According to HSE06, YNbN$_2$O (No. 26) has a bulk modulus B$_0$ of 180 GPa.